{"formula": "AuTlI4", "sg": "P2_1/c", "case": "(001)-plane biaxial strain: +0.5%", "xc": "rev-vdW-DF2", "longest I–X distance (X = first-shell neighbor) [Å]": 2.695}
{"formula": "Zr2I3Br3", "sg": "Pm", "case": "at 1.5 GPa", "xc": "PBE+D3(BJ)", "longest I–X distance (X = first-shell neighbor) [Å]": 2.880, "volume change [%]": -8.334}
{"formula": "beta-BiI", "sg": "C2/m", "case": "+1.5% uniaxial strain along [100]", "xc": "PBE+D3(BJ)", "longest I–X distance (X = first-shell neighbor) [Å]": 3.129, "average strain perpendicular to the loading direction [%]": -0.499}
{"formula": "Li2PdI6", "sg": "I4/mmm", "case": "P = 0.5 GPa", "xc": "GGA-PBE", "remark": "doubtful", "longest I–X distance (X = first-shell neighbor) [Å]": 2.988}
{"formula": "HfTiI8", "sg": "P2", "case": "+0.5% strain applied along the [010] axis", "xc": "PBE+D3(BJ)", "longest I–X distance (X = first-shell neighbor) [Å]": 2.989, "average strain perpendicular to the loading direction [%]": -0.098}
{"formula": "Y2Se2HI", "sg": "Pmm2", "case": "-3% biaxial strain in the (010) plane", "xc": "GGA-PBEsol", "longest I–X distance (X = first-shell neighbor) [Å]": 2.946, "strain component in the direction normal to (010) [%]": 0.967}
{"formula": "HgPNI2", "sg": "Amm2", "case": "P = 2 GPa", "xc": "rev-vdW-DF2", "longest I–X distance (X = first-shell neighbor) [Å]": 3.012, "volume change [%]": -12.27}
{"formula": "In4Sb3I3", "sg": "P2/m", "case": "(001)-plane biaxial strain: -0.75%", "xc": "GGA-PBEsol", "longest I–X distance (X = first-shell neighbor) [Å]": 3.226, "strain component in the direction normal to (001) [%]": 0.469}
{"formula": "CsGeI2Br", "sg": "Pmmm", "case": "P = 1 GPa", "xc": "GGA-PBE", "longest I–X distance (X = first-shell neighbor) [Å]": 3.031, "volume change [%]": -5.190}
{"formula": "Cs2Pb2Br5I", "sg": "Cmmm", "case": "+1.6% biaxial strain in the (010) plane", "xc": "GGA-PBEsol", "longest I–X distance (X = first-shell neighbor) [Å]": 3.117, "strain component in the direction normal to (010) [%]": -0.415}
{"formula": "AgCu5I6", "sg": "Pm", "case": "-0.75% uniaxial strain along [010]", "xc": "GGA-PBE", "longest I–X distance (X = first-shell neighbor) [Å]": 2.827, "average strain perpendicular to the loading direction [%]": 0.244}
{"formula": "Ti2Cl3I3", "sg": "Pm", "case": "+0.75% strain applied along the [010] axis", "xc": "PBE+D3(BJ)", "longest I–X distance (X = first-shell neighbor) [Å]": 2.801, "average strain perpendicular to the loading direction [%]": -0.152}
{"formula": "ZrTiN2I2", "sg": "Pmm2", "case": "-1.6% strain applied along the [100] axis", "xc": "PBE+D3(BJ)", "longest I–X distance (X = first-shell neighbor) [Å]": 3.163, "average strain perpendicular to the loading direction [%]": 0.404}
{"formula": "In2ClI", "sg": "Amm2", "case": "+1.5% strain applied along the [010] axis", "xc": "rev-vdW-DF2", "longest I–X distance (X = first-shell neighbor) [Å]": 3.332, "average strain perpendicular to the loading direction [%]": -0.574}
{"formula": "La2Cl3I3", "sg": "Amm2", "xc": "PBE+D3(BJ)", "longest I–X distance (X = first-shell neighbor) [Å]": 3.896}
{"formula": "chromous iodide", "sg": "P2_1", "case": "(010)-plane biaxial strain: +4.5%", "xc": "r²SCAN+D3(BJ)", "longest I–X distance (X = first-shell neighbor) [Å]": 2.785, "strain component in the direction normal to (010) [%]": -2.801}
{"formula": "SSeI4", "sg": "Cmmm", "case": "P = 0.5 GPa", "xc": "rev-vdW-DF2", "longest I–X distance (X = first-shell neighbor) [Å]": 2.813, "volume change [%]": -3.549}
{"formula": "α-BeI2", "sg": "Ibam", "case": "-0.8% uniaxial strain along [001]", "xc": "PBE+D3(BJ)", "longest I–X distance (X = first-shell neighbor) [Å]": 2.417, "average strain perpendicular to the loading direction [%]": 0.171}
{"formula": "Ge2SbS2I3", "sg": "Cmcm", "case": "P = 2 GPa", "xc": "rev-vdW-DF2", "longest I–X distance (X = first-shell neighbor) [Å]": 3.321, "volume change [%]": -6.126}